{"formula": "defect chalcopyrite MnGa₂S₄", "case": "temperature: 300, mass of: Mn, mass: 200.6", "xc": "Boltzmann equation in r2SCAN, with Mn's mass set to 200.6", "average frequency-normalised phonon broadening at room temperature from Boltzmann transport in r2SCAN with a modified mass for one element [%]": 0.87, "coherence fraction κ_C/(κ_P + κ_C) at room temperature from r2SCAN BTE calculations with one element's mass modified [%]": 0.64, "relative weight of four-phonon processes in the scattering of heat-conducting phonons at room temperature after changing the mass of one atomic species (r2SCAN Boltzmann transport) [%]": 9.3, "phonon mean free path at 50% cumulative lattice thermal conductivity at room temperature (BTE, r2SCAN, one element's mass changed) [nm]": 145.3}
{"formula": "Sr₅Nb₂O₁₀", "sg": "Cmc2₁, #36", "xc": "r2SCANh", "volume per atom [Å3/atom]": 15.3}
{"formula": "SrPd₂Sn₄", "sg": "Cmcm, #63", "case": "(201) slab", "xc": "r2SCAN+rVV10", "E_surf [J/m2]": 0.94}
{"formula": "ordered Zr₀.₁₂₅Ti₀.₈₇₅N", "sg": "Fm3̄m, #225", "xc": "r2SCAN, for the best-conducting or the mean polarisation", "lowest plasmon resonance energy (max-conductivity or avg. polarization) [eV]": 2.75}
{"formula": "HfCu4Be", "sg": "R3m", "xc": "r²SCAN", "shear modulus G [GPa]": 86, "Young's modulus of elasticity [GPa]": 220}
{"formula": "Th₂Au₃Al₄Si₂", "sg": "Cmmm, #65", "case": "(151) slab", "xc": "r²SCAN", "work function [eV]": 4.19}
{"formula": "ZnGaPS", "sg": "R3m, #160", "xc": "optB86b-vdW", "magnetic moment per atom [Bohr magnetons per atom]": 0.00}
{"formula": "Li3Sb", "sg": "P63/mmc", "xc": "strained cells' levels (r2SCAN, without spin-orbit coupling)", "deformation potential Ξ of the conduction band [eV]": 2.6}
{"formula": "ordered Mg₀.₅Hg₀.₅Se", "sg": "I4̄2d, #122", "xc": "HSEsol", "remark": "without LO-TO splitting", "highest-frequency Γ mode without LO–TO splitting [1/cm]": 293}
{"formula": "TaWO₅", "sg": "P1̄, #2", "xc": "r2SCAN+U", "min. optical phonon freq. [1/cm]": 75}
{"formula": "ScCuGe", "sg": "P-62m", "case": "(20-21) surface", "xc": "r²SCAN", "work function [eV]": 4.05}
{"formula": "MnFe5Co6", "sg": "Immm", "xc": "r²SCAN", "K_0 [GPa]": 200}